{"formula": "Ge", "case": "Znᵢ migration, path: the lowest for long-range travel, charge +2", "xc": "DFT-r2SCAN", "migration barrier [eV]": 0.17}
{"formula": "monoclinic ZnGaInO₄", "sg": "P2/m, #10", "case": "N atom occupying an O lattice site, cation-ordered structure, O site coordinated by 2 Ga + 2 Zn (mean distance 2.03 Å), total magnetic moment 1 μB for q = 0 and 0 μB for q = -1", "xc": "DFT-HSE06", "remark": "such values missed their lab check", "emission width at 0 K (hole capture at charge -1) [eV]": 0.42}
{"formula": "wurtzite AlN with Sc on 41.7% of the cation sites", "case": "(0001) film at -1% biaxial strain, one quasi-random Al28Sc20N48 cell", "xc": "DFT-PBEsol", "remark": "not checked against measurements", "static permittivity perpendicular to c (at fixed strain)": 10.25, "static permittivity along c (at fixed strain)": 14.16}
{"formula": "otherwise H-saturated Si(001)(2×1)", "case": "reaction AsH3(g) → AsH2* + H* (dissociative adsorption) at the two atoms of one dimer (bare Si and bare Si), 2.36 nm² surface cell", "xc": "HSE06-D3(BJ)//r²SCAN+rVV10 with a ωB97M-V cluster correction", "remark": "not checked against measurements", "adsorption energy before reaction (negative if bound) [eV]": -0.89, "reaction energy (from the separated reactants to the product) [eV]": -2.71}